Calculated properties

Calculations on C2/m CoGe(110) on I41/amd ZrSiO4(110) with r²SCAN+rVV10 with HSE06 band edges (remark: this method failed a lab check: a barrier's change between two metals on one substrate) yield a Schottky barrier to the conduction band of 1.92 eV and a Schottky barrier to the valence band of 4.57 eV.

With r²SCAN+rVV10 with HSE06 band edges, we obtain for Pd(111) on a RbErS2(10-14) substrate (remark: this method failed a lab check: a barrier's change between two metals on one substrate; 4f levels left out) a Schottky barrier to the conduction band of 1.28 eV and a Schottky barrier to the valence band of 1.88 eV.

Calculations on Cu2HgSiS4(110) with a WSi2(001) overlayer with r²SCAN+rVV10 yield a closest atomic contact across the interface of 2.21 angstrom and an interface dipole potential step ΔV of 0.22 eV.

Calculations on WN on F-terminated diamond(111) with r2SCAN yield an energy per unit interface area of -6.16 J/m2.

With r²SCAN+rVV10, we obtain for CdCN2(01-12) with a body-centered cubic W(110) overlayer (remark: this method failed a lab check: work of separation) a work per unit area to separate the interface into two free surfaces of 1.82 J/m2.

Calculations on the junction between In0.3125Al0.5625Ga0.125N and GaN on GaN(0001) with HSE06 with spin–orbit coupling yield a conduction band lineup (second layer measured from the first layer) of 0.309 eV and a calculated energy gap of the second layer of 3.223 eV.

Calculations on HfSiO4(110)/GaO2H(100) with r²SCAN+rVV10 with HSE06 band edges yield a valence band lineup (film measured from the substrate) of 0.36 eV and a conduction band lineup (film measured from the substrate) of 2.13 eV.

With r²SCAN with HSE06 band edges, we obtain for Ga on amorphous HfO2 (remark: a learned potential made the glass; doubtful) a Schottky barrier to the valence band of 3.977 eV.